| crystal | symmetry | case | theory | remark | result |
|---|---|---|---|---|---|
| α-quartz SiO2 | P3221 | Fe on Si's site, net spin 5 μB at charge -1 and 4 μB at charge -2 | DD-r2SCAN | such values missed their lab check | full width at half maximum of the emission band at 0 K for hole capture at charge -2 0.66 eV |
| a-HfO$_{2}$ slab with 6.7 surface OH per nm² | - | reaction O-H* + Hf(OtBu)4 → O-Hf(OtBu)3* + tBuOH (Hf(OtBu)4 = tetrakis(tert-butoxo)hafnium) at a full inhibitor layer of aniline (bound by aniline + OH* → C6H6N* + H2O; 4.2 per nm²), less one molecule per cell,, 1.19 nm² cell, gas at 10 Pa | transition-state theory on r2SCAN+rVV10 | not checked against measurements; a surface atom is drawn up, over an unknown barrier; an unconfirmed saddle; crowded by its periodic images; one patch of a glass that a learned potential made; with estimated vibrations | log10(r$_{net}$ / s⁻¹) per site at 150 °C, competing reactions neglected -11.4; log10(r$_{net}$ / s⁻¹) per site at 250 °C, competing reactions neglected -10.3; log10(r$_{net}$ / s⁻¹) per site at 350 °C, competing reactions neglected -9.6 |
| acetic acid adsorbed on bare CoSi2(111), ending in a Si-Co-Si trilayer | - | coverage 0.91 per nm², intact | r2SCAN+rVV10 | at best metastable, as a reacted form is lower in r2SCAN+rVV10 | minimum O-Si distance between adsorbate O and surface Si 1.81 Å; largest change in C–O bond distance upon adsorption -0.072 Å; largest change in O–H bond distance upon adsorption 0.063 Å; largest adsorption-induced change in C-C bond length -0.015 Å |
| initially bare Ru(0001), after adsorbing 5.3 Br per nm² | - | 0.76 nm² cell | r2SCAN+rVV10 | this method missed its lab check on level shifts | φ 4.62 eV; change in surface work function compared with the surface before modification -0.46 eV |
| Ru substituting for Al at the Σ5 (310)[001] symmetric tilt grain boundary in CsCl-type RuAl | - | substituting for Al 2.5 Å from the boundary plane, one antisite atom per 0.84 nm² | r2SCAN | not checked against measurements | ΔE$_{seg}$ from a substitutional site in bulk RuAl (negative = attractive) 0.61 eV |
| amorphous Si$_{3}$N$_{4}$ substrate covered with NH$_{2}$ at 4.3 per nm² and NH at 4.3 per nm² | - | etch step (*N)3Si(NH2) + HF(g) → (*N)2SiF(NH2) + *NH (HF breaking the Si-N back bond), at the Si that starts bonded to N at 1.72, N at 1.75, N at 1.77 and N at 1.77 Å, whose 1.77 Å bond breaks, 1.16 nm² cell | HSE06-D3(BJ)//r2SCAN+rVV10 with a ωB97M-V cluster correction | not checked against measurements; its edge-sharing tetrahedra may be unusually reactive; one patch of a glass that a learned potential made; one site of one small amorphous model; the surface is metastable, as it has a lower form | reaction energy ΔE$_{r}$ (product relative to isolated reactants) -1.15 eV |
| InGaZnO$_{4}$ (amorphous) | - | Zn atom (bonded to 4 O; 3.57 Å from the defect) at an O vacancy holding one H (charge +1; as H on metal; the missing O was bonded to 1 Ga and 2 Zn; nearest metals Zn at 1.8 Å, Zn at 2.6 Å, Ga at 3.5 Å, Zn at 3.6 Å and Zn at 3.6 Å) | r2SCAN | not checked against measurements; a learned potential made the glass; includes a lasting rearrangement of the glass; without the cell's charged background, about 0.2 eV higher per unit of positive charge; with the core hole its sign may differ | initial-state Zn 1s core-level shift (CLS) from the mean Zn binding energy in the defect-free film 0.44 eV; initial-state ΔBE(Zn 1s) vs. the same atom without the defect -0.01 eV |
| a free-standing (-111) film of 5 cation layers cut from monoclinic (P21/c) Hf0.5Zr0.5O2 | - | Hf and Zr in alternate planes, with 3 HCl taken up on each face per 44 Å² cell | r2SCAN+rVV10 | not checked against measurements | relative change in interlayer spacing from the bulk value for cation layers 1 and 2 (layer 1 at the surface, mean of the two faces) 0.2 %; relative change in interlayer spacing from the bulk value for cation layers 2 and 3 (layer 1 at the surface, mean of the two faces) 0.4 % |
| SiH* + * → H* + Si* on Mo(110), with * a surface site | - | - | harmonic transition-state theory on rev-vdW-DF2 | this method missed its lab check on barriers | log10 of the forward rate coefficient in s⁻¹ at 200 °C 10.1; log10 of the forward rate coefficient in s⁻¹ at 300 °C 10.6; log10 of the forward rate coefficient in s⁻¹ at 400 °C 11.0; log10 of the backward rate constant in site⁻¹ s⁻¹ at 300 °C and unit coverages 7.5 |
| the transition state of the gas-phase ligand exchange TiF4 + AlH3 → TiHF3 + AlH2F | - | singlet path, step 2 of 2 | ωB97X-D3(BJ) | - | magnitude of the imaginary wavenumber 70 1/cm; Ti–Al bond length (additional bond between the reactants) 2.67 Å; MBO of the extra Ti–Al bond between the two reactants 0.42; Ti–H bond length (additional bond between the reactants) 1.88 Å; MBO of the extra Ti–H bond between the two reactants 0.43; sum of Hirshfeld charges on the atoms of the first reactant -0.20 e |
| H-terminated Si(111) with one H per top-layer Si atom | - | etch step (*Si)GeBr3 → *SiBr + GeBr2(g) (GeBr2 leaving), 1.15 nm² cell | r2SCAN+rVV10 | - | silicon-bromine distance in the transition-state geometry, for the bond that forms 2.78 Å; Ge-Br separation at the saddle point (bond broken in the reaction) 2.49 Å; Ge-Si separation at the saddle point (bond broken in the reaction) 2.69 Å; minimum possible magnitude of the TS imaginary frequency 107 1/cm |
| AlF$_{2}$I on Al-terminated Al$_{3}$Ti(110) | - | - | detailed balance with unit sticking on optB88-vdW//rev-vdW-DF2 | the same calculation in rev-vdW-DF2 missed its lab check on binding energies | log10(k$_{d}$/s⁻¹) for desorption at 200 °C -6.2; log10(k$_{d}$/s⁻¹) for desorption at 300 °C -2.1; log10(k$_{d}$/s⁻¹) for desorption at 400 °C 0.8 |
| cubic Co1 Si1 | P2$_{1}$3, cubic | random substitution of silicon by phosphorus, 12.0 per 100 lattice sites, or 24% of the Si sites | PBEsol | - | smallest nearest-neighbour separation between phosphorus atoms 2.73 Å; minimum P–Si nearest-neighbor distance 2.66 Å; minimum P–Co nearest-neighbor distance 2.22 Å; smallest nearest-neighbour separation between silicon atoms 2.63 Å; minimum Si–Co nearest-neighbor distance 2.27 Å; smallest nearest-neighbour separation between cobalt atoms 2.58 Å |
| alpha-Al2O3 | R-3c | vacancy of Al, charge +2, spin 3/2, about C1 symmetry, nucleus: O with 4 Al at 1.86 to 2.06 Å, 2.29 Å from the atom with the most spin | PBEsol on HSE06 geometries | a lower, rearranged state exists; the state is in doubt | isotropic part of the ¹⁷O hyperfine tensor -7.98 MHz; electron–nuclear dipolar coupling constant T for ¹⁷O (A∥ = A$_{iso}$ + 2T) -8.95 MHz; C$_{Q}$(¹⁷O) 3.36 MHz; atomic spin population (Voronoi partitioning) 0.164 electrons |
| amorphous In-Ga-Zn-O (In:Ga:Zn = 1:2:1) | - | Zn atom (bonded to 4 O; 3.83 Å from the defect) at an O vacancy holding one H (charge -1; as H on metal; the missing O was bonded to 3 Ga; nearest metals In at 1.6 Å, Zn at 1.7 Å, In at 2.6 Å, Ga at 2.7 Å and Zn at 3.9 Å) | LAK on r2SCAN geometries | such values missed their lab check; a learned potential made the glass; metals trap two of the electrons, and in HSE06 such forms are almost never as stable as charge +1 | ⁶⁷Zn quadrupole coupling constant (C_Q) -27.4 MHz |
| initially bare m-ZrO$_{2}$($\bar{1}$11) at an oxygen replacement density of 1.5 nm⁻², with 2 Br taking the place of each O | - | reaction O(surface) + Br2(g) → 2 Br(surface) + 1/2 O2(g), 1.33 nm² cell | rev-vdW-DF2//r2SCAN+rVV10 | not checked against measurements | average reaction energy from zero to this coverage -0.52 eV |